Simulation summary

Compound, Symmetry, Theory, Average nearest-neighbor distance at the 12-coordinate Hf site [angstrom]
HfWGa₆, C2/m, DFT (PBE), 2.881